Computed values

Formula & Method & Remark & Reaction threshold energy from thermochemistry at 0 K [eV] \\
\hline
the gas-phase dissociative electron attachment e⁻ + RuOCl4 → RuCl4⁻ + O & B2GP-PLYP-D3(BJ)//ωB97X-D3(BJ) & not checked against measurements & -0.09 \\
gas-phase dissociative electron attachment e⁻ + ZnMe(OEt) → Zn(OEt) + CH3⁻ & B2GP-PLYP-D3(BJ)//ωB97X-D3(BJ) & not checked against measurements & 3.19 \\
electron-induced ion-pair dissociation of gaseous Pt(CO)$_3$(NH$_3$) into NH$_3$⁺ and Pt(CO)$_3$⁻ & r2SCAN-D4//ωB97X-D3(BJ) & not checked against measurements & 8.62 \\
gas-phase ion-pair formation e⁻ + MoCpMe → MoMe⁺ + Cp⁻ + e⁻ & PBE0-D3(BJ)//ωB97X-D3(BJ) & not checked against measurements & 8.76 \\
gas-phase electron-impact dissociative ionization Zn(NCO) + e⁻ → NCO⁺ + Zn + 2e⁻ & CCSD(T)//ωB97X-D3(BJ) & not checked against measurements & 13.70 \\
gas-phase ion-pair formation e⁻ + As(NMe2)3 → As(NMe2)2⁺ + NMe2⁻ + e⁻ & ωB97M-V//ωB97X-D3(BJ) & not checked against measurements & 7.82 \\
gas-phase dissociative ionization e⁻ + GaMe3(NH3) → GaMe2(NH3)⁺ + CH3 + 2 e⁻ & CCSD(T)//ωB97X-D3(BJ) & not checked against measurements & 8.30 \\
dissociative electron attachment to gas-phase FeCl$_2$(CO)$_3$ yielding FeCl(CO)$_3$⁻ + Cl & PBE0-D3(BJ)//ωB97X-D3(BJ) & not checked against measurements; a ground state's spin is unsure & -0.03 \\
RhF$_2$ + Cl⁻ channel of DEA to gaseous RhF$_2$Cl & PBE0-D3(BJ)//ωB97X-D3(BJ) & not checked against measurements & -1.43 \\
gas-phase dissociative electron attachment e⁻ + Al(iPr)Cl2 → Al(iPr)Cl + Cl⁻ & ωB97M-V//ωB97X-D3(BJ) & not checked against measurements & 1.54 \\
gas-phase SiH$_2$⁺ production via e⁻ + SiH$_2$(AsH$_3$) → SiH$_2$⁺ + AsH$_3$ + 2e⁻ & B2GP-PLYP-D3(BJ)//ωB97X-D3(BJ) & not checked against measurements & 9.72 \\
gas-phase electron-impact dissociative ionization e + PO$_2$Cl → PO$_2$⁺ + Cl + 2e & r2SCAN-D4//ωB97X-D3(BJ) & not checked against measurements & 14.31 \\